harmonic transition-state theory on r2SCAN+rVV10//rev-vdW-DF2 predicts that CH3CC(a) → CH2CC(a) + H(a) on the Si-terminated (111) face of NiSi2 (remark: the same calculation in rev-vdW-DF2 missed its lab check on barriers) has a base-10 logarithm of the forward reaction rate constant in s⁻¹ at 200 °C of -0.8, a base-10 logarithm of the forward reaction rate constant in s⁻¹ at 300 °C of 1.5, a base-10 logarithm of the forward reaction rate constant in s⁻¹ at 400 °C of 3.1 and a log10 k_b (s⁻¹ per site, unit coverages) at 300 °C of 1.5.
harmonic transition-state theory on RPBE//rev-vdW-DF2 gives CH3CCH2(a) → CH3CCH(a) + H(a) on CoSi(100)-Co/Si a base-10 logarithm of the forward reaction rate constant in s⁻¹ at 200 °C of 1.2, a base-10 logarithm of the forward reaction rate constant in s⁻¹ at 300 °C of 3.3, a base-10 logarithm of the forward reaction rate constant in s⁻¹ at 400 °C of 4.7 and a log10 k_b (s⁻¹ per site, unit coverages) at 300 °C of 8.2.
harmonic transition-state theory on RPBE//rev-vdW-DF2 predicts that the reaction SiHF3* → SiF3* + H* on Si-terminated C54-TiSi2(111) (remark: a pose with a barely broken bond is lower; DFT didn't follow the whole path) has a base-10 logarithm of the forward reaction rate constant in s⁻¹ at 200 °C of 5.2, a base-10 logarithm of the forward reaction rate constant in s⁻¹ at 300 °C of 6.2 and a base-10 logarithm of the forward reaction rate constant in s⁻¹ at 400 °C of 6.9.
harmonic transition-state theory on rev-vdW-DF2 predicts that the reaction Ru(Me-amd)2(CO)2* → Ru(Me-amd)2(CO)* + CO* on Ru(10-15) (Me-amd: N,N'-dimethylacetamidinate) (remark: this method missed its lab check on barriers; DFT didn't follow the whole path) has a base-10 logarithm of the forward reaction rate constant in s⁻¹ at 200 °C of 8.1, a base-10 logarithm of the forward reaction rate constant in s⁻¹ at 300 °C of 8.9, a base-10 logarithm of the forward reaction rate constant in s⁻¹ at 400 °C of 9.5, a log10 k_b (s⁻¹ per site, unit coverages) at 300 °C of -2.1 and a base-10 logarithm of the reactive sticking coefficient at 300 °C of 0.0.
harmonic transition-state theory on r2SCAN+rVV10//rev-vdW-DF2 predicts that breakdown of CCN already adsorbed on iridium (111) into CN* and adsorbed C (remark: the same calculation in rev-vdW-DF2 missed its lab check on barriers) has a base-10 logarithm of the forward reaction rate constant in s⁻¹ at 200 °C of 1.0, a base-10 logarithm of the forward reaction rate constant in s⁻¹ at 300 °C of 3.1, a base-10 logarithm of the forward reaction rate constant in s⁻¹ at 400 °C of 4.5 and a log10 k_b (s⁻¹ per site, unit coverages) at 300 °C of 2.1.
harmonic transition-state theory on rev-vdW-DF2 predicts that the reaction CNH2* → CNH* + H* on Al-terminated Al3Ti(110) (remark: this method missed its lab check on barriers) has a base-10 logarithm of the forward reaction rate constant in s⁻¹ at 200 °C of 2.6, a base-10 logarithm of the forward reaction rate constant in s⁻¹ at 300 °C of 4.5, a base-10 logarithm of the forward reaction rate constant in s⁻¹ at 400 °C of 5.9 and a log10 k_b (s⁻¹ per site, unit coverages) at 300 °C of 4.5.
harmonic transition-state theory on rev-vdW-DF2 gives the reaction CHCC* → CH* + C2* on Si-terminated CoSi2(111) precovered with 16.1 Si per nm² (1.12 nm² cell) (remark: this method missed its lab check on clean surfaces' barriers; the barrier may be too high, as the path starts above the reactants' lowest state; the surface itself rearranges) a base-10 logarithm of the forward reaction rate constant in s⁻¹ at 200 °C of -12.6, a base-10 logarithm of the forward reaction rate constant in s⁻¹ at 300 °C of -8.2 and a base-10 logarithm of the forward reaction rate constant in s⁻¹ at 400 °C of -5.1.
harmonic transition-state theory on r2SCAN+rVV10//rev-vdW-DF2 predicts that the reaction Al(N(CH3)2)(Cp)* → Al(Cp)* + N(CH3)2* on Al/Sc-terminated Al3Sc(111) (remark: the same calculation in rev-vdW-DF2 missed its lab check on barriers) has a base-10 logarithm of the forward reaction rate constant in s⁻¹ at 200 °C of 5.1, a base-10 logarithm of the forward reaction rate constant in s⁻¹ at 300 °C of 6.6, a base-10 logarithm of the forward reaction rate constant in s⁻¹ at 400 °C of 7.7 and a log10 k_b (s⁻¹ per site, unit coverages) at 300 °C of 7.5.